Simulation summary

## Cu(111) with 25% of its top-layer atoms replaced by Pt
RPBE results
remark: the added element's arrangement is assumed
workfunction: 4.8 eV